Computed values

compound, system, functional, remark, C_Q(⁷¹Ga) [MHz]
a-InGaZnO₄, "Ga atom (bonded to 4 O; 2.48 Å from the defect) at interstitial H (charge -1; as H on metal; nearest metals Zn at 1.6 Å, Zn at 1.7 Å, Ga at 2.5 Å, Ga at 2.8 Å and In at 3.5 Å)", LAK on r2SCAN geometries, such values missed their lab check; a learned potential made the glass; usually not the lowest form at this charge; includes a lasting rearrangement of the glass, 16.5